Calculated properties

compound, case, theory, remark, "energy offset from the mean O site, q = +1 [eV]"
interstitial H in amorphous In-W oxide (In:W = 14:1), mean over O sites bonded to 4 In, r2SCAN, a learned potential made the glass; not checked against measurements, 0.06
H interstitial in amorphous In-Si-Zn-O (In:Si:Zn = 3:1:2), avg. over O positions bonded to 3 In, r2SCAN, a learned potential made the glass; not checked against measurements, -0.31